According to DLPNO-CCSD(T)/CBS//B3LYP-D4 plus ωB97M-V/SMD solvation, the oxidative attack of H2O2 on the In–As bond of the In(OH)2(H2O)–AsH2 cluster model of InAs in water (with 3 extra water molecules treated explicitly, 1 mol L⁻¹ etchant, oxidation via a multistep mechanism) (remark: this method missed its lab check; includes the metal's uptake of water; the metal may hold too few waters) has a free energy of the product complex with respect to the isolated reactants at 25 °C of -280.7 kJ/mol.